Computed values

Calculations on a (110) film of CrRuIrGa (about 10 Å thick) with v2-sregTM (remark: not the ground state) yield a net moment of 0.5 μB/atom.
Calculations on a (001) film of Cr2Rh5 (about 10 Å thick ({11-23} on the underlying hexagonal axes)) with optB88-vdW yield a net moment of 0.2 μB/atom.
With r2SCAN, we obtain for the (110) surface of FeRhPdZn in F-43m (4.2 Å film) a net moment of 1.1 μB/atom.
With LAK, we obtain for Be3Mn4Si3O12Se in P-43n, #218 (remark: not the ground state) a net moment of 0.9 μB/atom.